Simulation summary

Formula & Space group & Case & Functional & Result & observed \\
\hline
BaTaSbO6 & P312 & - & HSE06+BSE & electron–hole binding energy of the lowest direct excitonic state 0.841 eV; spectral reflectance at 589 nm 11.25 %; refractive index at a wavelength of 589 nm 2.010 & - \\
IrLi₂AgH₆ & P-3m1 & biaxially strained by +0.5% in the (0001) plane & HSE06+BSE & electron–hole binding energy of the lowest direct excitonic state 0.525 eV; energy of the lowest optically active exciton 3.270 eV; real part of the complex refractive index at 589 nm with excitonic effects 2.182 & - \\
RbKH2S2O6 & P1 & +3% uniaxial strain along [001] & HSE06+BSE & electron–hole binding energy of the lowest direct excitonic state 2.308 eV; energy of the lowest optically active exciton 4.328 eV; real part of the complex refractive index at 589 nm with excitonic effects 1.676 & - \\
RbCs₂AsF₆ & Fm-3m & biaxially strained by +2.4% in the (110) plane & HSE06+BSE & electron–hole binding energy of the lowest direct excitonic state 1.516 eV; energy of the lowest optically active exciton 4.275 eV; real part of the complex refractive index at 589 nm with excitonic effects 1.658 & - \\
CsIF₆ & R-3m & - & HSE06+BSE & electron–hole binding energy of the lowest direct excitonic state 2.347 eV; energy of the lowest optically active exciton 2.913 eV; absorption edge at α = 10 μm⁻¹ 2.826 eV; spectral reflectance at 589 nm 6.708 %; refractive index at a wavelength of 589 nm 1.699 & - \\
K2GeCl6 & I4/m & - & HSE06+BSE & electron–hole binding energy of the lowest direct excitonic state 1.352 eV & - \\
V₂O₅ & P-1 & - & G0W0+BSE & electron–hole binding energy of the lowest direct excitonic state 1.203 eV; energy of the lowest optically active exciton 3.429 eV; real part of the complex refractive index at 589 nm with excitonic effects 2.309 & V2O5 (Pmmn): refractive index 2.42 \\
C₃H₉ClSi & P2₁/m & +1.8% [001]/[010] shear strain & HSE06+BSE & electron–hole binding energy of the lowest direct excitonic state 1.548 eV; energy of the lowest optically active exciton 6.095 eV; real part of the complex refractive index at 589 nm with excitonic effects 1.668 & - \\